Calculated properties

formula, space group, system, method, remark, result
MnGaAl3, "Imma, #74", -, DFT-PBEsol, -, volume per atom 15 A^3/atom
Nb7Sn, "I4/mmm, #139", -, DFT-r2SCAN, -, spectral reflectance at 589 nm 59.28 %; real part of the complex refractive index at 589 nm 2.683; imaginary refractive index (589 nm) 3.576; real part of the complex refractive index at 193 nm 1.111; imaginary refractive index (193 nm) 2.700
InGa4P2As3, "Imm2, #44", -4.5% biaxial strain parallel to (001), DFT-HSE06, -, cell length a 3.823 Å; lattice parameter b 3.832 Å; lattice parameter c 29.53 Å; D_calc 5.223 g/cm^3; average distance from each atom to its closest neighbor 2.395 Å; minimum first-shell distance around Ga 2.347 Å
MgZnO2, P3m1, +1.5% uniaxial strain along [11-20], DFT-r2SCAN, doubtful, harmonic average of the effective mass of holes over crystal directions 0.884 m_e